Computed values

At the r2SCAN+rVV10 level, the reaction P-O + HBr → P-Br + H-O of one molecule with one P-O bond in phosphosilicate glass with one P to eight Si (modelled as Si32P4O74) (at one 1.56 Å bond picked as typical, with the attacked P bonded to 4 O, and the leaving O to 1 P and 1 Si at an angle of 127° to the bond, at the transition state) (remark: the glass is a bond-switching model; other bonds change too; the highest of 2 saddles; a higher saddle may lie on the way) shows an atoms-in-molecules (AIM) charge on the P undergoing attack of 3.31 e, a Bader charge of the leaving oxygen of -1.52 e, a Bader effective charge of the Br atom originating from the molecule of -0.34 e and a Bader charge on the transferred H atom of 0.67 e.